DFT results

Ca3MgTe8Y3 [R-3m] by r2SCAN+rVV10 → optical reflectivity R at 450 nm 31 %, optical reflectivity R at 550 nm 24 %, optical reflectivity R at 633 nm 21 %, optical reflectivity R at 650 nm 20 %